Simulation summary

According to r2SCAN+rVV10, a free-standing (-111) film of 3 cation layers cut from monoclinic (P21/c) HfO2 (with 4 × (O replaced by 2 F) on each face per 44 Å² cell) (remark: not checked against measurements) has an average bond length d_avg of surface O coordinated to 3 metal atoms of 2.06 Å, an average Bader charge on surface O atoms bonded to 3 cations of -1.25 e, an average bond length d_avg of surface O coordinated to 4 metal atoms of 2.18 Å and an average Bader charge on surface O atoms bonded to 4 cations of -1.31 e.

At the r2SCAN+rVV10 level, an unsupported 8-cation-layer ZrO₂ (100) slab cleaved from the tetragonal P42/nmc phase (reference cell for hkl: 3.6 × 3.6 × 5.2 Å, adsorbate loading per face: 4 H₂O per 37 Å²) (remark: not checked against measurements) shows an average bond length d_avg of surface O coordinated to 3 metal atoms of 2.09 Å, an average Bader charge on surface O atoms bonded to 3 cations of -1.30 e, an average bond length d_avg between surface OH and its 1 coordinating cation of 2.06 Å, an average q_Bader of surface OH bound to 1 cation of -0.68 e, an average M–OH bond length for surface OH coordinated to 3 cations of 2.32 Å and a mean Bader charge of surface μ_3-OH of -0.71 e.